First-principles data

Bi4Ni3Pr3 in I-43d, No. 220 | r2SCAN | volume: 24.1 Å³/atom
YbClF in P4/nmm | PBE | energy of formation: -2.98 eV/atom
BaP2N4 in Imm2 | PBE | density: 4.49 g/cm³ | cohesive energy: 5.07 eV/atom
TlRh2Mg in Fm-3m, No. 225 | r2SCAN | energy of formation: -0.29 eV/atom
SnNi3C in Pm-3m, No. 221 | r2SCAN | net moment: 0.00 μB/atom
HgY2O4 in Fd-3m, No. 227 | PBE | energy of formation: -2.55 eV/atom
Ni2SmGe2 in P4/nmm, No. 129 | PBE (remark: 4f moments left out) | net moment: 0.00 μB/atom
Ga3KRb in I4/mmm, No. 139 | r2SCAN | net moment: 0.00 μB/atom
Ba4MnOS4 in P4/nmm | r2SCAN | net moment: 0.00 μB/atom
normal spinel magnesium aluminate | r²SCAN+rVV10 | calculated band gap: 6.19 eV
MgSiF6 (magnesium hexafluorosilicate) in R-3, No. 148 | DD-r²SCANH | calculated band gap: 15.13 eV
Cu4O5 in C2/m, No. 12 | r2SCAN | largest atomic moment: 0.55 μB | magnetisation: 0.00 T | size of the spin polarisation at Fermi level: 0.0 %
LaAlB2O6 in R-3, No. 148 | r2SCAN | density: 4.46 g/cm³ | energy above competing phases: 9 meV/atom | cohesive energy: 6.84 eV/atom
FeSbOF6 in Ima2 | r²SCAN+U | net moment: 0.00 μB/atom
CsTaS3 in Cmc21 | r2SCAN | calculated band gap: 1.47 eV
Os2CaB2 in I4/mmm, No. 139 | PBE | energy of formation: -0.24 eV/atom
HfMoO4(TeO3) in P1 | HSE06 | calculated least direct gap: 4.88 eV
Hf2BiO3F5 in Cm, No. 8 | HSE06 | volume: 11.8 Å³/atom
PdMgF6 in R-3, No. 148 | HSE06 | bulk modulus in HSE06: 30 GPa | shear modulus in HSE06: 31 GPa | Young's modulus in HSE06: 69 GPa
In2BaSe4 in P4/nbm, No. 125, gap: HSE06, wavelength: 589, thickness: 500 | r2SCAN | calculated Kane energy of the transition across the least direct gap: 0.00 eV
ZnCsH3 in P63/mmc, No. 194 | r2SCAN | energy of formation: -0.16 eV/atom
NbO2I in Pnma, No. 62 | HSE06 | calculated band gap: 1.86 eV
TiO2 (titanium dioxide) in P63/mmc, No. 194 | PBE | net moment: 0.00 μB/atom
Ir3HoB in Pm-3m, No. 221 | PBE | density: 16.71 g/cm³ | energy above competing phases: 16 meV/atom | states at Fermi level: 0.50 per eV per atom